Simulation summary

1. Na3H2At in I4/mmm, under biaxial strain of +2% in the (001) plane: r²SCAN out-of-plane strain normal to (001) -0.709 %
2. ordered In0.25Al0.75Se in P63mc, at a pressure of 4.5 GPa: HSE06+D3(BJ) calculated band gap 1.23 eV
3. TlSiTe3 in C2/m: LDA (remark: without LO-TO splitting) highest-frequency Γ mode without LO–TO splitting 456 cm⁻¹
4. LuGaCO in R-3m: HSE06 (remark: without LO-TO splitting) highest-frequency Γ mode without LO–TO splitting 674 cm⁻¹
5. HfNb3C4 (hafnium niobium carbide) in Cmmm: r2SCAN+D3(BJ) E_form -0.83 eV per atom
6. ordered In0.25Ga0.75P0.5As0.5 in P3m1: PET-OMAD-S (machine-learned potential) lowest zone-centre optic mode frequency (negative when imaginary) 43.00 cm⁻¹
7. VSeTe in P3m1: rVV10 (remark: without LO-TO splitting) highest-frequency Γ mode without LO–TO splitting 273 cm⁻¹
8. Ca2PdO4 in Cmmm: MACE-MPA-0 (machine-learned potential) lowest zone-centre optic mode frequency (negative when imaginary) 123.4 cm⁻¹
9. Gd3ZrO (gadolinium zirconium oxide) in P-4m2, -1.5% uniaxial strain parallel to [001]: LDA+U net magnetic moment μ 0.00 μ_B/atom
10. AgF in P63/mmc: HISS (remark: doubtful: it relaxed to a cell whose proportions differ from the given one's by over 8%) calculated minimum vertical band gap 2.884 eV [experiment: AgF (Fm-3m): smallest direct gap 4.63 eV (single crystal, direct transition at zone centre)]
11. Li2PbGeS4 in I-42m: LDA V/N 19.8 Å^3/atom
12. SrAgSi3 (strontium silver silicide) in I4mm, under biaxial strain of +2.4% in the (110) plane: r2SCAN+D3(BJ) calculated band gap 0.00 eV